Ce-substituted α-Ga2O3 (R-3c) ([Ce] = 2.6×10²¹ cm⁻³, 6.25% of Ga sites), periodically doped with neutral impurities, r2SCAN cell parameters from before doping, excluding SOC
functional: TASK on r2SCAN geometries
remark: not checked against measurements; dopant states pin the Fermi level, so the carrier count is an estimate; the valence band edge is ill-defined
mean energy of the second-lowest majority-spin Ce f level in the conduction band (above the valence band edge): 6.16 eV
bottom of the second-lowest majority-spin Ce f level in the conduction band (above the valence band edge): 5.80 eV
top of the second-lowest majority-spin Ce f level in the conduction band (above the valence band edge): 6.37 eV
filling of the second-lowest majority-spin Ce f level in the conduction band: 0.0 %
share on Ce of the second-lowest majority-spin Ce f level in the conduction band: 94 %